Calculated properties

wurtzite AlN doped with 25% Gd on the cation sites (unstressed, one Al₃₆Gd₁₂N₄₈ SQS, uniform polarity inversion across the flat-layer hexagonal state) was studied in DFT-PBEsol, where its spontaneous polarization Ps (half the switched charge along c) equals 113.0 μC cm⁻².

Within HSE06 at r2SCAN's lattice, the carbon–nitrogen complex (CSi–NSi) in silicon-I (charge state 0, C_3v symmetry) is found to have a mean N–Si distance over 3 neighbors of the defect N atom in a 64-site cell with one k-point of 1.841 Å and a mean C–Si distance over 3 neighbors of the defect C atom in a 64-site cell with one k-point of 1.914 Å.